{"formula": "tetragonal CdTa2O6", "sg": "P42/mnm", "xc": "DFT (LDA)", "remark": "doubtful: it includes the strain energy of another functional's geometry", "enthalpy of formation [eV atom⁻¹]": -2.79}